* bare NiAl(110), surface Ni atom (bonded to H, 6 Al and 4 Ni, and to Si of the adsorbate; level with the adsorbate-free surface's top heavy atom) beside reacted SiH3Cl (split into SiH3 (on Ni) and Cl (on Al and Ni)), coverage 1.08 per nm²: RPBE ΔSCF on r2SCAN+rVV10 geometries (remark: its lab check passed, but had no case like this; other products may be lower) Ni 2p3/2 XPS peak position on a Fermi-referenced binding-energy scale calibrated with one measured line 853.09 eV, Ni 2p3/2 CLS relative to the substrate component 0.21 eV
* clean NiSi(010) surface (indexed in Pnma with b as the shortest axis), surface Ni atom (bonded to 4 Si, and to Si of the adsorbate; level with the adsorbate-free surface's top heavy atom) beside reacted Si2H6 (split into H4Si2 (on Ni) and 2 × H (on Si)), coverage 0.89 per nm²: PBEsol ΔSCF on r2SCAN+rVV10 geometries (remark: its lab check passed, but had no case like this; the thin slab distorts; the surface is metastable, as it has a lower form; its calibration, in a metal, may not carry over; other products may be lower) Ni 2p3/2 XPS peak position on a Fermi-referenced binding-energy scale calibrated with one measured line 853.28 eV